Within HSE, KLaHfTiO6 (space group F-43m, no. 216) is found to have a calculated E_gap of 3.83 eV.
N_i× in fcc Mg (27-atom cell) was studied in GGA-PBE, where its near-Fermi-level density of states (DOS, window half-width ≈ 0.4 eV) equals 0.457 states/eV per atom.
Ba4Ta2O9 (space group P63/m) was studied in HSEsol, where its calculated largest energy gap near the Fermi level equals 5.641 eV and its calculated E_gap (HOMO-LUMO) equals 5.641 eV.
HCdOCl (space group P6_3mc, no. 186) was studied in r²SCAN, where its calculated lowest direct band-gap energy E_dir equals 3.117 eV.
Ti3MoN2 (space group Imm2, no. 44) was studied in GGA-PBE, where its near-Fermi-level density of states (DOS, window half-width ≈ 0.2 eV) equals 0.700 states/eV per atom.
CsPbBr3(100) surface (space group I4/mcm, no. 140) (16.6 Å film) was studied in LDA (remark: doubtful: it includes the strain energy of another functional's geometry), where its E_surf equals 0.18 J/m^2.
Within GGA-PBE, PdNiGe2(100) surface (space group Pmn2_1, no. 31) (7.1 Å film) is found to have an electron work function of 4.49 eV.
Within PET-MAD-S 1.6 (machine-learned potential), CGeSi6(11-20) surface (space group P3m1, no. 156) (5.5 Å film) is found to have an E_surf of 1.02 J/m^2.